First-principles data

## Ga$_{2}$Ge$_{2}$O$_{7}$ (C2/c, #15)
DFT (PBEsol) results
effective mass of electrons: 0.30 m0